First-principles data

r²SCAN+rVV10 predicts that wurtzite-type Zn0.67Mg0.33O containing Sc at 12.5% of cation sites and charge-balancing cation vacancies at 6.25% of cation sites (0 GPa, Zn23Mg16Sc6O48 quasirandom supercell, single configuration) has a crystallographic density of 4.281 g/cc, an effective polar phonon frequency perpendicular to c of 432 cm^-1 and an effective frequency of polar phonons polarized along c of 295 cm^-1. HSE06 on r²SCAN geometries predicts that an O atom (bonded to 4 Zn; 3.02 Å from the defect) at an O vacancy (charge +2; the missing O was bonded to 2 In and 2 Zn; nearest metals Zn at 2.3 Å, Zn at 2.4 Å, In at 2.4 Å, In at 2.7 Å and Zn at 2.9 Å) in In-Zn-O in the amorphous phase (In:Zn at. ratio 1:5) (remark: such values missed their lab check; a learned potential made the glass) has a ¹⁷O quadrupolar coupling constant C_Q of 5.57 MHz.